DFT results

According to r2SCAN+rVV10, a surface O atom (bonded to 2 Hf, and to C of the adsorbate; 0.1 Å below the adsorbate-free surface's top heavy atom) beside reacted hexafluorobutadiene (turned into C4HF6 (with H from the slab, on Hf and O)) on hydroxylated monoclinic HfO2(001), with 7.6 bridging OH per nm² (coverage 0.95 per nm²) (remark: other products may be lower) has a shortest O-Hf bond distance of 2.17 angstrom, a longest O–Hf bond length of 2.26 angstrom and an O–C bond length to the adsorbate of 1.34 angstrom.